DFT results

| Formula | Symmetry | Case | Method | Remark | Result |
|---|---|---|---|---|---|
| CuBSSe | Cc, No. 9 | (010)-oriented surface, film 7.2 angstroms in thickness | r2SCAN | - | ionization energy 5.25 eV |
| Mg8La | I4/mmm, No. 139 | (110)-oriented surface, film 20.3 angstroms in thickness | HSE06 | - | calculated electronic band gap 0.00 eV |
| Mg3Y3Ir2Al | P31m, No. 157 | Co_Ir, site fraction 1/6 | PBEsol | - | electronic density of states near the Fermi level (within about 0.4 eV) 0.670 states/eV per atom |
| Al6PAs5 | P-4m2, No. 115 | Va_As^{×} (site 1 of 3), 48-atom host supercell | LDA | doubtful | M_tot per cell 0.926 Bohr magnetons |
| Ga7N4P3 | R3m, No. 160 | - | PBEsol | - | E_form -0.26 eV per atom |
| Pd3Ni | I4/mmm, No. 139 | - | PET-OMat-S (machine-learned potential) | - | lowest optical phonon frequency at Γ (imaginary shown as negative) 123.5 cm^-1 |
| Sr2Au4Ge3Sb | C222, No. 21 | - | r2SCAN | - | electronic density of states near the Fermi level (within about 0.4 eV) 0.360 states/eV per atom |
| TaMoO4 | I41md, No. 109 | - | PBEsol | - | shear modulus (VRH average) 104.8 GPa; polycrystalline Young's modulus (Hill) 278.6 GPa; elastic stiffness coefficient c11 527.7 GPa; elastic stiffness coefficient c12 106.0 GPa; elastic stiffness coefficient c13 200.0 GPa; elastic stiffness coefficient c33 377.1 GPa |